Simulation summary

Q: What does r2SCAN+rVV10 give for Mg3Sn2ZnO6 in No. 6?
A: The formation energy is -2.11 eV/atom.

Q: What does r2SCAN+D3(BJ) give for RbKLi2Se2 in P4mm (+3% biaxial strain in the (110) plane, other dimensions held) (remark: without LO-TO splitting)?
A: The highest zone-center phonon is 359 cm-1.

Task: estimate the PET-OMat-S+D3(BJ) (machine-learned potential) result for ZrRhP in No. 216.
Answer: bulk modulus 170 GPa

Task: estimate the hybrid DFT (HSE06) result for Hf4PdCu in No. 123.
Answer: formation energy -0.35 eV/atom

Task: estimate the DFT (r2SCAN) result for GaAlNP in No. 160 (+0.5% biaxial strain parallel to (0001)).
Answer: energy relative to the unstrained cell 0.537 meV/atom and mean in-plane stress, positive in tension 1.158 GPa

Task: estimate the MS0 result for SnHfO3 in No. 167.
Answer: volume 13.5 Å³/atom

Q: What does DFT (r2SCAN) give for Ga2Te5 in No. 87 (+2.4% biaxial strain parallel to (001))?
A: The energy relative to the unstrained cell is 3.326 meV/atom and the mean in-plane stress, positive in tension is 0.691 GPa.

Task: estimate the DFT (PBEsol) result for Ti4CuAl3 in No. 123 (remark: without LO-TO splitting).
Answer: highest zone-center phonon 321 cm-1

Q: What does DFT (PBEsol) give for Mo2SiGe in Cmmm?
A: The volume is 14.7 Å³/atom.

Q: What does rVV10 give for ordered In0.5Ga0.5S in No. 160?
A: The volume is 24.7 Å³/atom.

Q: What does DFT (r2SCAN) give for PdMgSn in No. 216?
A: The density of states within about 0.2 eV of the Fermi level is 0.413 states/eV per atom and the mean Fermi velocity is 10.30 10⁵ m/s.

Task: estimate the r2SCANh result for BaNiO3 in No. 186 (+2% biaxial strain parallel to (0001)).
Answer: computed band gap 2.76 eV

Q: What does hybrid DFT (HSE06) give for La4Pt2CuAg5 in Fmm2?
A: The formation energy is -0.53 eV/atom.

Q: What does HSE03 give for In2GeS in No. 166 (using the In2SiS cell parameters)?
A: The lowest optical phonon at the zone centre (negative if imaginary) is 87.98 cm⁻¹.

Q: What does DFT (PBEsol) give for La3As2Bi in No. 164?
A: The formation energy is -1.36 eV/atom.

Task: estimate the hybrid DFT (HSE06) result for V4AuC2P in No. 187.
Answer: computed band gap 0.00 eV

Q: What does MS-PBEl give for LiAgZnGeTe4 in No. 82 (remark: doubtful)?
A: The electron effective mass is 0.25 m_e.

Q: What does r2SCAN+rVV10 give for HfNi4Au in No. 216?
A: The volume is 12.7 Å³/atom.

Task: estimate the CHGNet 0.3.0 (machine-learned potential) result for Y2Ru2GeSi in No. 99 (4 GPa).
Answer: lowest optical phonon at the zone centre (negative if imaginary) 68.98 cm⁻¹

Task: estimate the hybrid DFT (HSE06) result for NbRh2Cu in No. 123.
Answer: elastic constant C13 201.0 GPa, elastic constant C33 360.0 GPa, elastic constant C44 131.0 GPa, Poisson's ratio (Hill average) 0.303, longitudinal speed of sound in a polycrystal 5.986 km/s and transverse speed of sound in a polycrystal 3.183 km/s

Task: estimate the DFT (PBEsol) result for InAl2P2Sb in No. 156 ((0001) in-plane biaxial strain of +3.6%, no out-of-plane cell relaxation).
Answer: density of states within about 0.2 eV of the Fermi level 0.070 states/eV per atom, energy relative to the unstrained cell 24.68 meV/atom and mean in-plane stress, positive in tension 4.305 GPa

Task: estimate the DFT (r2SCAN) result for La2InS4Cl in No. 12.
Answer: density 4.880 g/cm³, mean distance to the nearest neighbour 2.742 Å, lattice constant a 12.36 Å, lattice constant b 4.049 Å, lattice constant c 8.191 Å and β of the conventional cell 112.5 °

Task: estimate the hybrid DFT (HSE06) result for Rb2Sb2STe2Se in P1 (remark: doubtful: it includes the strain energy of another functional's geometry).
Answer: energy of mixing from Rb2Sb2SSe3 and Rb2Sb2STe3 in the P1 structure 14.66 meV/atom

Task: estimate the DFT (PBEsol) result for ScMoCr4 in No. 216.
Answer: volume 13.4 Å³/atom

Q: What does DD-r2SCANH give for HfSnO4 in Cmmm (+1% biaxial strain in the (001) plane, other dimensions held)?
A: The computed band gap is 4.86 eV.

Q: What does DFT (PBEsol) give for Y2Se2Te in Immm?
A: The hole mass (harmonic mean over directions) is 0.297 m_e, the shear modulus (Hill average) is 22.54 GPa, the Young's modulus (Hill average) is 57.15 GPa, the Poisson's ratio (Hill average) is 0.268 and the longitudinal speed of sound in a polycrystal is 3.775 km/s.

Task: estimate the DFT (PBEsol) result for Mg4VPAs6 in No. 8.
Answer: transverse speed of sound in a polycrystal 1.745 km/s and elastic Debye temperature 202.6 K

Task: estimate the hybrid DFT (HSE06) result for CsMgI3 in P63/mmc.
Answer: lowest optical phonon at the zone centre (negative if imaginary) 12.15 cm⁻¹

Q: What does hybrid DFT (HSE06) give for KNa2As in No. 59?
A: The formation energy is -0.44 eV/atom.

Q: What does DFT (r2SCAN) give for Hf2TaC2 in No. 166?
A: The density of states within about 0.2 eV of the Fermi level is 0.661 states/eV per atom, the Drude plasma energy (mean over directions) is 3.674 eV, the Drude plasma energy (in the basal plane) is 3.588 eV, the Drude plasma energy (along c) is 3.841 eV, the resistivity times mean free path, ρλ (mean over directions) is 11.73 10⁻¹⁶ Ω m² and the resistivity times mean free path, ρλ (in the basal plane) is 11.13 10⁻¹⁶ Ω m².

Task: estimate the DFT (r2SCAN) result for SrHfO3 in Cmcm.
Answer: longest distance from Sr to its first shell of neighbours 2.671 Å

Task: estimate the SG4 result for Sr2Ir3Au in No. 166.
Answer: volume 19.2 Å³/atom